{"formula": "a-InGaZnO4 functionalized with OH at 6.9 groups/nm²", "case": "surface O atom (bonded to Ga, and to Si of the adsorbate; 0.4 Å above the adsorbate-free surface's top heavy atom) beside the adsorbed product of the step O-H* + Si2Cl6 → O-Si(SiCl3)Cl2* + HCl (SiCl3 = trichlorosilyl), adsorbed at an areal density of 0.86/nm²", "xc": "r²SCAN on r²SCAN+rVV10 geometries", "remark": "one small patch, and a learned potential made the glass; the surface is metastable, as it has a lower form; the product may have lower forms", "ground-state partial charge on O from Bader analysis [e]": -1.47, "final-state Bader charge of O, including the core-hole charge [e]": -0.84}
{"formula": "the gas-phase dissociative electron attachment e⁻ + ClCN → CN + Cl⁻", "case": "parent molecule: cyanogen chloride", "xc": "PBE0-D3(BJ)//ωB97X-D3(BJ)", "remark": "not checked against measurements", "thermodynamic threshold energy at 0 K [eV]": 1.07}
{"formula": "gas-phase reaction CCl4 → CCl3 + Cl", "xc": "PBE0-D3(BJ)", "r(C-Cl), leaving ligand, reactant geometry [Å]": 1.763, "total bond order to the leaving ligand (Wiberg-Mayer analysis)": 0.99, "relaxed force constant of the dissociating bond [N/m]": 270, "Σq_Bader over the atoms of the leaving ligand, reactant state [e]": -0.13, "De to unrelaxed fragments [kJ/mol]": 312}
{"formula": "amorphous Al2O3 with 7.2 OH per 100 Å² of surface", "case": "reaction [C6H13S]* + MoCl5 → Cl* + [C6H13S]MoCl4 at a full inhibitor layer of hexanethiol (bound by HexSH + OH* → C6H13S* + H2O; 4.5 per nm²), less one molecule per cell,, 1.11 nm² supercell", "xc": "r²SCAN+rVV10", "remark": "not checked against measurements; a higher saddle may lie on the way; from a constrained structure, not a true saddle; one patch of a glass that a learned potential made; the products lie above the transition state; the slab has a lower form; the top may be a constrained point on the way into the layer", "apparent activation energy relative to the separated reactants [eV]": -0.70}
{"formula": "pristine tungsten (110) substrate", "case": "S atom (bonded to H and C, and to 2 W of the surface) of intact adsorbed EtSH, adsorbed at an areal density of 0.88/nm²", "xc": "RPBE ΔSCF on r²SCAN+rVV10 geometries", "remark": "not checked against measurements; at best metastable, as a reacted form is lower", "core-level S 2p3/2 binding-energy shift (relative to S bonded to H and C in gaseous EtSH, after adding the adsorbate-free surface's work function) [eV]": -0.39}
{"formula": "layered hexagonal (held flat) GaN with Sc on 25% of the cation sites", "case": "clamped to the wurtzite phase's (0001) plane at 0% biaxial strain, one quasi-random Ga36Sc12N48 cell", "xc": "LDA", "remark": "not checked against measurements", "relative energy with respect to the wurtzite film [meV per formula unit]": 376.6}
{"formula": "Si0.5Ge0.5(100)-(2×1), with one H on each dimer atom", "case": "recoil ejection of GeH from the surface, kick 25° from the outward normal at a random open azimuth to the group GeH as a whole, which has 2 Ge-Ge and 1 Ge-Si bonds to the surface and whose Ge lies 1.45 Å below the highest atom, 1.22 nm² cell at 0 K, one trajectory after a recoil of 8.49 eV", "xc": "r²SCAN molecular dynamics", "magnetization integrated over the atomic spheres of the GeH at 12.76 fs [Bohr magnetons]": 0.00, "magnetization integrated over the atomic spheres of the GeH at 25.32 fs [Bohr magnetons]": 0.00, "magnetization integrated over the atomic spheres of the GeH at 42.85 fs [Bohr magnetons]": 0.00, "magnetization integrated over the atomic spheres of the GeH at 62.13 fs [Bohr magnetons]": 0.00, "magnetization integrated over the atomic spheres of the GeH at 87.62 fs [Bohr magnetons]": 0.25, "magnetization integrated over the atomic spheres of the GeH at 119.79 fs [Bohr magnetons]": 0.27}
{"formula": "initially clean Cu(111) after adsorption of 1.5 S atoms per nm²", "case": "0.66 nm² surface cell", "xc": "RPBE//r²SCAN+rVV10", "remark": "r2SCAN+rVV10 missed its lab check on level shifts", "WF [eV]": 4.95, "shift in work function (ΔΦ) caused by the surface modification [eV]": 0.29}
{"formula": "5-atom ruthenium cluster supported on monolayer HfS2 in the 1T phase", "case": "most favorable adsorption geometry found, cluster unreacted with the surface", "xc": "GGA-PBEsol", "remark": "the same calculation in r2SCAN+rVV10 missed its lab check; a much lower form may have been missed; a larger cell may hold a lower, longer shape; rests on an intact structure that is metastable against reacting with the surface", "dissociation energy into adsorbed 3-atom and 2-atom clusters [eV]": 0.73}
{"formula": "adsorbed Co(CH2CHCH)(CO)3 on Co(0001)", "xc": "rev-vdW-DF2", "remark": "this method missed its lab check", "formation energy (reference phases: Co(s), CH4(g), H2O(g), H2(g)) [eV]": 6.53}
{"formula": "Ru(0001), with a quarter layer of O in hcp hollows (2×2)", "case": "Br atom (bonded to Hf, and to Ru of the surface) of intact adsorbed HfBr4, coverage 0.99 per nm²", "xc": "r²SCAN+rVV10", "remark": "partly dissociated, with a bond stretched by over 18%; a bond of the surface opens", "r(Br-Hf) [Å]": 2.64, "Br(adsorbate)-Ru(surface) bond distance [Å]": 2.63, "perpendicular height above the outermost heavy atom of the adsorbate-free substrate [Å]": 1.4}
{"formula": "amorphous indium-gallium oxide (3:1 In:Ga)", "case": "108 O atoms, defect-free, melt-quenched sample 4", "xc": "r²SCAN", "remark": "not checked against measurements; a learned potential made the glass", "width (standard deviation) of the distribution of initial-state 1s shifts over oxygen atoms [eV]": 0.33, "minimum initial-state ΔBE(O 1s) referenced to the average BE [eV]": -0.73, "maximum ΔEB(O 1s) (initial-state, relative to the atoms' mean) [eV]": 0.73}
{"formula": "bulk ZnO (P63mc) in which molybdenum occupies 6.25% of the zinc positions (impurity density 2.6×10²¹ cm⁻³)", "case": "periodic dopants in charge state q = 0, undoped lattice parameters from r2SCAN, w/o SOC", "xc": "LAK on r²SCAN geometries", "remark": "the same calculation in HSE06 missed its lab check", "c-axis optical effective mass of the undoped host at the same electron density in the rigid-band approximation [m₀]": 0.567, "conductivity effective mass perpendicular to c (pristine host, rigid-band model, same electron density) [m₀]": 0.586}
{"formula": "3-layer WSe2 with AbA BcB CaC stacking", "case": "stacking written from the bottom layer up, anion sites capitalized", "xc": "r²SCAN+rVV10", "remark": "not checked against measurements", "average electrostatic potential at the atoms of layer 2 relative to those of layer 1 (layers numbered from the bottom) [mV]": -39.9, "upward e⁻ transfer (layer 1 → layer 2) [×10¹² cm⁻²]": 1.33, "average electrostatic potential at the atoms of layer 3 relative to those of layer 2 (layers numbered from the bottom) [mV]": -53.7, "upward e⁻ transfer (layer 2 → layer 3) [×10¹² cm⁻²]": 1.47}
{"formula": "C6* (chain) → CCCC* + C2* on Ir(211)", "case": "chain-C6: a chain of bare carbon atoms", "xc": "harmonic transition-state theory on RPBE//rev-vdW-DF2", "log10 of the forward rate constant in s⁻¹ at 200 °C": 3.7, "log10 of the forward rate constant in s⁻¹ at 300 °C": 5.5, "log10 of the forward rate constant in s⁻¹ at 400 °C": 6.7, "log10 of the reverse rate constant in s⁻¹ at 300 °C, per site at unit coverages": -3.4}
{"formula": "monoclinic HfO2", "sg": "P21/c", "case": "interstitial Au, charge +2, spin 1/2, about Ci symmetry, nucleus: O with 1 Au at 2.10 Å and 3 Hf at 2.18 to 2.21 Å, 2.1 Å from the atom with the most spin, mean of 2 alike", "xc": "HSE", "remark": "this charge is never the stable one", "integrated p spin density inside the atomic PAW sphere [electrons]": 0.121}